Simulation summary

Compound & Space group & Method & Result \\
\hline
CsKO & F-43m & the Bethe-Salpeter equation (on r2SCAN's bands) & E$_{b}$^BSE (lowest singlet exciton) 0.758 eV; E(first bright exciton) − E(S$_{1}$) 369 meV; energy of the first non-dark singlet exciton relative to the lowest singlet 339 meV; total oscillator strength per unit volume of the lowest-energy bright exciton 1.56 per nm³; oscillator strength of the first bright exciton along its strongest polarization direction 1.6 per nm³; singlet–triplet exchange splitting of the lowest exciton 6.1 meV \\
Al$_{2}$VO$_{4}$(PO$_{4}$) & No. 5 & PBE0 & average volume per atom 17.7 Å3/atom \\